First-principles data

| compound | symmetry | system | method | remark | result |
|---|---|---|---|---|---|
| Y3NiAl3Ge2 | P-62m | (10-10) surface, 11.9 Å film | r²SCAN+rVV10 | - | work function 3.12 eV |
| ordered Ag₂Te₀.₅Se₂.₅ | I4/m, No. 87 | - | r²SCAN | - | volume 21.8 Å³ per atom |
| Al2CO | P-4m2 | - | revM06 | - | calculated widest gap near the Fermi level 3.610 eV; calculated gap between filled and empty levels 3.610 eV |
| RhTeBr | P3m1, No. 156 | 2D slab, 4L | rVV10 | - | calculated band gap 0.00 eV |
| RhIn2 | Fm-3m | (311) surface, 11.4 Å film | LDA | - | surface energy 1.45 J/m² |
| Ag₃Hg₂In₃Se₈ | P-4, No. 81 | - | HSE06 | - | formation energy -0.49 eV per atom |
| L12 Pt₃In | Pm-3m, No. 221 | Ga substitutional on Pt, site fraction 1/24 | HSE12s | - | density of states within about 0.4 eV of the Fermi level 0.424 states/eV per atom |
| ZrTi₃S₄Se₄ | - | 2D slab | BLYP | doubtful: it includes the strain energy of another functional's geometry | energy of mixing from TiSSe and ZrSSe as such sheets 14.49 meV/atom |